Computed values

1. layered hexagonal (held flat) AlN with Ga on 33.3% of the cation sites, stress-free, one quasi-random Al32Ga16N48 cell: r²SCAN+rVV10 V per cation 20.28 Å³, axial ratio c/a 1.310
2. interfacial B in the Rh(111)/Ta-TaN(0001) coincidence interface (Ta-terminated TaN, WC structure type), areal solute density 1/1.00 nm⁻², commensurate 16:13 surface cells, θ = 13.9°, ε(TaN) = 1.5%, 1.5%: PBEsol (remark: the same calculation in r2SCAN missed its lab check; an idealized interface, with no sites tried inside the TaN; the conductor would break within itself first) Rice-Wang embrittlement energy per solute atom, signed negative for embrittlers and positive for cohesion enhancers, solute ending up on the Rh fracture surface -0.02 eV
3. the aqueous equilibrium [Ge(OH)4] + H2O ⇌ [Ge(OH)5]⁻ + H⁺: ωB97M-V/SMD//B3LYP-D4 with 12 explicit outer waters (remark: this method missed its lab check; the method's mean absolute error on like measurements is 1.6 log units) acidity constant pK_a at 25 °C 8.2, standard Gibbs free energy change for the reaction at 25 °C 46.5 kJ mol⁻¹
4. diamond cubic Si [Fd-3m], In on Si's site, charge 0, spin 1/2, about Cs symmetry, nucleus: Si with 3 Si at 2.33 Å and 1 In at 2.60 Å, with the most spin: r²SCAN on HSE06 geometries (remark: the cell is far too small for this state) net spin within the atom's Voronoi cell 0.117 electrons
5. Ga-site-doped GaN (P63mc, [Be]/([Be]+[Ga]) = 2.78%, N_Be = 1.2×10²¹ cm⁻³), neutral dopants on a regular lattice, r2SCAN cell of the dopant-free crystal, SOC off: r2SCAN (remark: not checked against measurements) free-hole count per dopant 1
6. a-In-Zn-O (cation ratio In:Zn = 1:5), O atom (of a hydroxyl; neighbours Zn at 1.99 Å (which has 4 O), Zn at 2.00 Å (4 O), Zn at 2.08 Å (4 O); H at 0.977 Å; 0.98 Å from the defect) at interstitial H (charge +1; as a hydroxyl; nearest metals Zn at 2.5 Å, Zn at 2.5 Å, Zn at 2.5 Å, Zn at 2.6 Å and Zn at 2.7 Å): LAK ΔSCF on r²SCAN geometries (remark: a learned potential made the glass; without the cell's charged background, about 0.2 eV higher per unit of positive charge) ΔE_B(O 1s) with respect to the pristine-film O average 2.08 eV
7. homogeneous gas reaction MoOCl₄ + CH₃ → MoOCl₃ + CH₃Cl (abstraction route): ωB97M-V//ωB97X-D3(BJ) (remark: this method missed its lab check on transition metals' reaction enthalpies) molar reaction enthalpy Δ_rH at T = 298 K -176.2 kJ mol⁻¹, free enthalpy of reaction Δ_rG at 100 °C and 1 bar -188.8 kJ mol⁻¹, free enthalpy of reaction Δ_rG at 200 °C and 1 bar -191.4 kJ mol⁻¹, free enthalpy of reaction Δ_rG at 300 °C and 1 bar -193.6 kJ mol⁻¹, free enthalpy of reaction Δ_rG at 400 °C and 1 bar -195.6 kJ mol⁻¹
8. atomic nitrogen overlayer on the rhodium (211) surface, surface cell area 1.07 nm²: RPBE//rev-vdW-DF2 ΔE_f per adsorbate at 0.9 nm^-2 vs. N₂(g), mean -0.23 eV, ΔE_f per adsorbate at 3.7 nm^-2 vs. N₂(g), mean -0.01 eV, ΔE_f per adsorbate at 5.6 nm^-2 vs. N₂(g), mean 0.14 eV, ΔE_f per adsorbate at 7.5 nm^-2 vs. N₂(g), mean 0.29 eV
9. gaseous MoF3, name: molybdenum trifluoride: ωB97M-V without VV10//ωB97X-D3(BJ) net dipole moment 0.01 D
10. silanol-terminated SiO₂ (α-cristobalite, (101) face) with 4.9 single ≡Si–OH sites per nm², N atom (in C7H12NZr; bonded to 2 C and Zr) of the adsorbed product of the step O-Zr(C5H5)(NMe2)2* → O-ZrH(C5H5)(NMe2)* + MeN=CH2 (earlier: ZrCp(NMe2)3 binds at O-H and loses NMe2 as HNMe2), 0.61 nm⁻² coverage: HSE06 ΔSCF on r²SCAN+rVV10 geometries (remark: not checked against measurements; the product may have lower forms) N 1s core-level shift (CLS) referenced to N with 2 C and one Zr as bonded neighbors in an isolated ZrCp(NMe2)3 molecule 0.68 eV
11. amorphous Si3N4 with 4.3 F and 4.3 NH per nm², etch step (*N)SiF3 + HF(g) + NH3(g) → *NH + NH3(g) + SiF4(g) (HF breaking the last Si-N back bond, with NH3 as the proton's relay; once the site has reacted with 2 HF), at the Si that starts bonded to F at 1.57, F at 1.58, F at 1.58 and N at 1.67 Å, whose 1.67 Å bond breaks, 1.16 nm² cell: r²SCAN+rVV10 (remark: not checked against measurements; its edge-sharing tetrahedra may be unusually reactive; one patch of a glass that a learned potential made; one site of one small amorphous model; the surface is metastable, as it has a lower form) E(separated products) − E(separated reactants) -0.46 eV, ΔE_rxn from isolated reactants to adsorbed products (before desorption) -1.14 eV, product desorption energy (total for both gas molecules) 0.68 eV
12. a free-standing (-111) film of 6 cation layers cut from monoclinic (P21/c) HfO2, bare, doped with 2 Sc for Hf and 1 O vacancy per 44 Å² cell, dopants in the second cation layer: LDA on r²SCAN+rVV10 geometries (remark: the same calculation in r2SCAN+rVV10 missed its lab check) segregation energy from the film's middle (negative if favorable) -0.115 eV per Sc
13. Ta [Im-3m], step along [001] on the (110) surface, unreconstructed, one layer high, from the vicinal (750) surface with terraces 13.9 Å wide: PBEsol (remark: the same calculation in r2SCAN+rVV10 missed its lab check) formation energy per step-edge period 474 meV, formation energy per unit length of step edge 144.4 meV/Å
14. gaseous (tert-butyl)tris(dimethylamido)tin (Sn(tBu)(NMe2)3), N atom (bonded to 2 C and Sn; one of 3 alike), gas phase, single molecule: r²SCAN+rVV10 N–C bond length 1.45 angstrom, N–Sn bond length 2.03 angstrom
15. the gas-phase dissociative electron attachment e⁻ + Si(OMe)3(OAc) → Si(OMe)2(OAc)⁻ (rearranged) + OCH3: B2GP-PLYP-D3(BJ)//ωB97X-D3(BJ) (remark: not checked against measurements) thermodynamic energy threshold E_thr at 0 K 3.51 eV
16. diamond (C), B_{C}-V_{C} associate, minimum-energy configuration at every charge state: HSE06 defect relaxation volume in charge state -1 at E_F = E_VBM 1.2 Å³, relaxation volume for q = -1, E_F at the CBM 0.3 Å³, dE_f/dε_∥ ((001) biaxial strain, tension positive, charge state -1, E_F = E_VBM) -61 meV/%, strain sensitivity of the defect formation energy under [110] uniaxial tensile stress, signed minimum over orientations (q = -1, Fermi level at VBM) -90 meV/%, upper limit over orientations of the formation energy vs. tensile strain slope, uniaxial stress along [110], charge -1, Fermi energy at the valence band edge 30 meV/%